| crystal | symmetry | system | functional | remark | result |
|---|---|---|---|---|---|
| AlBNP | P6̄m2 | neutral antisite B on the P sublattice (B_{P}), 48-atom supercell, referenced to the pure elements | PET-OMat-S+D3(BJ) (machine-learned potential) | - | defect formation energy 1.54 eV |
| Ge₃Si₃N₈ | P6̄ | Al incorporated on the Ge sublattice (Al_{Ge}), substituted fraction x = 1/6 | r2SCAN+D3(BJ) | doubtful: it includes the strain energy of another functional's geometry | substitution energy -1.38 eV |
| Cr3Si-type Mo₃Si | - | Zn incorporated on the Si sublattice (Zn_{Si}), substituted fraction x = 1/8 | DFT (PBE) | - | substitution energy 1.09 eV |
| HfZrCN | Pmn2₁ | - | DFT (PBE) | - | bulk modulus 234 GPa |